According to RPBE, FeSi-type MnSi has a net spin moment of 0.50 Bohr magnetons per atom. In experiments on MnSi (P213), the saturation moment per atom is 0.2 μB (magnetization measurement).
At the PBEsol level, Mn2Co2Al3In (space group #69) shows a net spin moment of 0.38 Bohr magnetons per atom.
At the rev-vdW-DF2 level, a 2D form of CdCl2-type NiCl2 (space group #166) (4 layers) shows a net spin moment of 0.67 Bohr magnetons per atom.
At the PBEsol level, the (001) surface of MnAs (space group Pnma) (11.9 Å film) shows a net spin moment of 0.97 Bohr magnetons per atom.